According to r2SCAN meta-GGA, the (110) surface of B2 VRu (Pm-3m) (ending in VRu over VRu) has a surface energy σ of 2.6 J m-2.
At the r2SCAN meta-GGA level, the (101) surface of L10 MnPd (P4/mmm) (ending in MnPd over MnPd) shows a surface energy σ of 1.6 J m-2.
According to r2SCAN+U, the (11-20) surface of La2FeAlO6 (R-3) (ending in O over O and O) has a surface energy σ of 1.3 J m-2.
According to r2SCAN+rVV10, the (100) surface of Ga(NH3)F3 (Aem2) (ending in half a plane of F over H) has a surface energy σ of 0.7 J m-2.
At the r2SCAN meta-GGA level, Hf(10-10) (P6/mmm, hexagonal) (top layer Hf, then Hf) shows a surface energy σ of 2.3 J m-2.
According to r2SCAN meta-GGA, Y4N2Te2Se(001) (C2/m, monoclinic) (top layer Te, then Y) has a surface energy σ of 0.4 J m-2.
At the r2SCAN meta-GGA level, Ti2Pd3(110) (Cmcm, orthorhombic) (top layer Pd, then Ti and Pd) shows a surface energy σ of 1.8 J m-2.
At the r2SCAN meta-GGA level, CsCl-type LiHg(100) (top layer a half layer of Li, then Hg) shows a surface energy σ of 0.7 J m-2.